Crystal & System & Functional & Remark & Smallest-magnitude principal value of the ²⁷Al hyperfine tensor [MHz] & Intermediate-magnitude principal value of the ²⁷Al hyperfine tensor [MHz] & Aluminum-27 A-tensor principal value with the largest magnitude [MHz] \\
\hline
w-aluminium nitride & defect pair of C incorporated on the N sublattice and C incorporated on the N sublattice, charge -1, spin 1/2, about Cs symmetry, nucleus: Al with 3 N at 1.90 to 1.91 Å and 1 C at 1.91 Å, 3.63 Å from the atom with the most spin, mean of 2 alike & HSE06 & the isotropic part lacks core polarization & -15.1 & -16.8 & -17.3 \\
theta-aluminum(III) oxide & defect pair of an interstitial H atom and an Al monovacancy, charge -1, spin 1/2, on the Al site with 4 O at a mean 1.77 Å, about Cs symmetry, nucleus: Al with 4 O at 1.75 to 1.80 Å, 4.32 Å from the atom with the most spin, mean of 2 alike & HSE06 & the isotropic part lacks core polarization & 0.25 & 0.31 & 1.28 \\